Computed values

formula; symmetry; method; remark; average volume per atom [Å3/atom]
CsRbMn2Br6; #187; WC; not the ground state; 30.7